Calculated properties

Task: estimate the RPA, on RPBE's structures result for the (001) surface of NaNi4As3 (P4/mmm) (sites: 1).
Answer: E_ads(H) from the RPA 0.06 eV

Task: estimate the RPA, on RPBE's structures result for rock-salt titanium(IV) carbide (100) (sites: 1).
Answer: E_ads(H) from the RPA -0.37 eV

Q: What does RPA, on RPBE's structures give for the (010) surface of Tb2NiRh2 (Cmce)?
A: The E_ads(H) from the RPA is -0.95 eV.

Task: estimate the RPA, on RPBE's structures result for Li₃Pd (111) (Fm3̄m).
Answer: E_ads(H) from the RPA -0.57 eV, adsorption energy of CO in the random phase approximation -0.89 eV and RPA adsorption energy of H relative to that of CO 0.32 eV